Within DFT-r2SCAN, tetragonal LaYGa$_{6}$ (#123) is found to have an unscreened free-carrier plasma energy ħω_p of 6.23 eV, a lowest plasmon energy of 13.77 eV, a plasmonic quality factor −ε$_{1}$/ε$_{2}$ at 633 nm of 0.55, a percentage of solar radiation absorbed by an opaque slab of 27 %, a visible light transmittance of a 10 nm film of 14 % and a hyperbolic bandwidth of 0.00 eV.

Within DFT-r2SCAN, tetragonal Ta$_{4}$Ir (#87) is found to have an intraband plasma frequency of 4.88 eV, a √⟨v_F²⟩ of 5.30 ×10⁵ m/s, an electrical resistivity times electron MFP of 12.3 ×10⁻¹⁶ Ω m², a lowest free-carrier plasma energy of 4.80 eV, a Drude plasma energy (maximum over directions) of 5.04 eV and a ρλ along the most favorable axis of 11.7 ×10⁻¹⁶ Ω m².